Simulation summary

| Formula | Symmetry | Case | Functional | Remark | Result |
|---|---|---|---|---|---|
| ReSiTi | P6̄2m, no. 189 | - | DFT (PBE) | - | volume per atom 14.5 Å3/atom |
| PtScTi | Pnma, no. 62 | - | r2SCAN meta-GGA | - | K_0 133 GPa |
| Be₂Cu₃Mn₄Ni₃ | P6̄m2, no. 187 | - | r2SCAN meta-GGA | - | maximum local moment m_max 3.90 μ_B; J_s 0.00 T; absolute DOS spin polarization at E_F 0.0 %; ferromagnetic stabilization energy relative to the lowest competing magnetic order -81 meV per magnetic atom |
| BeCs₂STe | Ima2, no. 46 | - | HSEsol | - | ΔH_f -1.07 eV atom⁻¹ |
| CoF₃ | C222₁, no. 20 | transition: Néel | r²SCAN+U fit to orders, mean field | - | mean-field T_N from exchange constants fitted to magnetic orderings 435 K |
| Ba₃Er₄O₉ | R3, no. 146 | - | HSE06 hybrid DFT | 4f levels left out | computed bandgap energy 5.14 eV |
| BiAlO3 | Cm | gap: HSE06, wavelength: 589, thickness: 500 | r²SCAN with independent particles and HSE06's gap, where absorption reaches 1 per μm | by direct transitions alone, 0.51 eV above the indirect gap | photon energy at α = 1 × 10⁴ cm⁻¹ 3.69 eV |
| Cl₄K₂O₂Os | I4/mmm, no. 139 | - | r2SCAN meta-GGA | - | ΔH_f -1.48 eV atom⁻¹ |